Computed values

PbMg3S4 in R3m, at 3 gigapascals; DFT-PBE; change in cell volume: -5.518 %